First-principles data

Within r²SCAN, tetragonal Ca$_{4}$SiSb [P4/mmm] is found to have an electric field gradient V$_{zz}$ at Sb of 0.35 ×10²¹ V/m², an asymmetry parameter η of the Sb EFG tensor of 0.00, an absolute value of eQV_zz/h at the antimony nucleus of 4.61 MHz and a highest Sb NQR frequency of 1.38 MHz.
triclinic C$_{8}$H$_{20}$Cu$_{3}$N$_{2}$O$_{14}$P$_{4}$ [P$\bar{1}$] was studied in r2SCAN+rVV10, where its b-axis electron effective mass equals 3.9 m_0 and its electron effective mass at 3° from the normal to the ab plane equals 46 m_0.
orthorhombic Ni$_{2}$IrCu [Cmmm] was studied in r²SCAN, where its stiffness matrix element C$_{44}$ equals 143 GPa, its stiffness matrix element C$_{55}$ equals 68.8 GPa and its stiffness matrix element C$_{66}$ equals 152 GPa.
Within r²SCAN, Sc11Mg9Ni4 [Cmmm] is found to have an electron occupation of the 3d subshell per scandium atom of 2.0, an occupied Sc 3d band centre relative to E$_{F}$ of -1.25 eV, an electron occupation of the 3d subshell per nickel atom of 8.9 and an occupied Ni 3d band centre relative to E$_{F}$ of -2.02 eV.
rhombohedral CsK$_{2}$PuI$_{6}$ [R3] was studied in r2SCAN+rVV10, where its m(Pu) equals 4.93 μ_B.
Within r²SCAN, Ba2MgTeO6 [Fm-3m] is found to have an electron occupation of the 2p subshell per oxygen atom of 5.3 and a centre of gravity of the occupied O 2p states with respect to the top of the valence band of -1.92 eV.
Within r2SCAN+rVV10, triclinic C$_{14}$H$_{14}$O$_{3}$ [P$\bar{1}$] is found to have an electron DOS mass m$_{de}$ of 9.4 m_0, an effective density of states for electrons at T = 300 K of 7.3e+20 cm^-3, an energy separation to the next conduction band of 0.20 eV, a hole effective mass of 27 m_0, a valence-band density-of-states effective mass of 13 m_0 and an effective density of states in the valence band at 300 K of 1.1e+21 cm^-3.
hexagonal Ni$_{6}$ZnAl [P$\bar{6}$m2] was studied in r²SCAN, where its (ρλ)_max (worst transport axis) equals 16.5 ×10⁻¹⁶ Ω m² and its spin polarization of the current equals 46 %.
Within r²SCAN, orthorhombic Ba$_{2}$Rh$_{5}$Ga$_{4}$ [Fmmm] is found to have a shear modulus of 40.0 GPa, a Young's modulus of 105 GPa, a Poisson ratio of 0.32, a density of 8.14 g/cc, a bulk modulus of elasticity of 94.7 GPa and a universal elastic anisotropy (A$_{U}$) of 0.68.
tetragonal SrCa$_{3}$Mn$_{2}$O$_{8}$ [P4mm] was studied in r2SCAN+U, where its electron DOS mass m$_{de}$ equals 1.3 m_0, its effective density of states for electrons at T = 300 K equals 3.8e+19 cm^-3, its energy of the next same-spin conduction band above the lowest conduction band equals 0.01 eV, its hole effective mass equals 1.8 m_0, its valence-band density-of-states effective mass equals 3.3 m_0 and its effective density of states in the valence band at 300 K equals 1.5e+20 cm^-3.
YAgCr2O8 [I-4m2] was studied in r2SCAN shifted to the HSE06 gap, where its n$_{o}$(589 nm) equals 2.42 and its n (E ∥ c, λ = 589 nm) equals 2.54.
Within r²SCAN, orthorhombic Nd$_{3}$Ir [Pnma] is found to have a net non-4f spin moment including spin–orbit interaction of 0.20 μB per formula unit.
orthorhombic VMnPd$_{4}$ [Pmmm] was studied in r²SCAN, where its stiffness matrix element C$_{11}$ equals 263 GPa, its stiffness matrix element C$_{12}$ equals 126 GPa, its stiffness matrix element C$_{13}$ equals 81.8 GPa, its stiffness matrix element C$_{22}$ equals 220 GPa, its stiffness matrix element C$_{23}$ equals 158 GPa and its stiffness matrix element C$_{33}$ equals 249 GPa.
Cs2TbDyS4 [P-3m1] was studied in r2SCAN+rVV10, where its electron DOS mass m$_{de}$ equals 1.2 m_0, its effective density of states for electrons at T = 300 K equals 3.1e+19 cm^-3, its energy separation to the next conduction band equals 0.33 eV, its hole effective mass equals 1.3 m_0, its valence-band density-of-states effective mass equals 3.7 m_0 and its effective density of states in the valence band at 300 K equals 1.8e+20 cm^-3.
Within r²SCAN, orthorhombic Sc$_{2}$InAl [Pmmm] (remark: metallic, and in good metals electrons carry most of the heat) is found to have a Pugh's ductility index (B/G) of 1.63, a speed of longitudinal sound waves of 5.49 km s⁻¹, a shear-wave speed c$_{s}$ of 3.19 km s⁻¹, a Debye sound velocity v$_{D}$ of 3.54 km s⁻¹, a Debye temperature θ$_{D}$ of 383 K and a minimum phonon thermal conductivity of 0.87 W/m·K.
Within HSE06, rhombohedral TlScIn$_{2}$Br$_{6}$ [R$\bar{3}$] is found to have a theoretical VBM–CBM gap of 3.24 eV.